HSE06+D3 predicts that BiSeBr [P63mc] has a lattice constant a of 4.134 Å, a lattice constant c of 13.11 Å, a density of 6.297 g/cm³, a mean distance to the nearest neighbour of 2.905 Å, a shortest distance from Bi to its first shell of neighbours of 2.830 Å and a longest distance from Bi to its first shell of neighbours of 3.055 Å. Experimentally, BiSeBr (Pnma) has a density of 6.94 g/cm³ (298 K, X-ray). r²SCAN gives GaAlNP [P3m1] (under uniaxial strain of -0.75% in the [11-20] direction) (remark: without LO-TO splitting) a highest zone-center phonon frequency of 735 cm-1. r2SCAN-L predicts that Ru5Ni [P-6m2] (at 20 GPa) has a volume of 12.6 Å³/atom. r2SCAN0 predicts that SnSi2 [P3m1] (+3.6% (0001) biaxial strain) (remark: doubtful) has a calculated smallest direct gap of 0.983 eV. LDA predicts that Fe6Co3Ni [Amm2] has a density of states within about 0.4 eV of the Fermi level of 1.239 states/eV per atom, a spin polarisation near the Fermi level of -31.20 % and a largest spin moment on one atom of 2.436 μB. optB88-vdW gives YTiGe [P4/nmm] (in the YZrGe lattice) a density of states within about 0.2 eV of the Fermi level of 1.054 states/eV per atom. HSE12s+SOC gives BeZnCd4S6 [Cm] a calculated smallest direct gap of 2.822 eV. r²SCAN predicts that CaCdZn2Se4 [Pmm2] has a formation energy of -1.07 eV/atom. PET-MAD-S 1.6 (machine-learned potential) predicts that MgZrF6 (magnesium hexafluorozirconate) [Fm-3m] has a volume of 15.9 Å³/atom. PBEsol+D3(BJ) gives CsLiMgO2 [C2/m] a calculated band gap of 3.44 eV. optB88-vdW predicts that Sr2PBr [I41/amd] has a volume of 31.5 Å³/atom. MACE-MPA-0 (machine-learned potential) gives ScPtNiIn [I-4m2] a volume of 16.9 Å³/atom.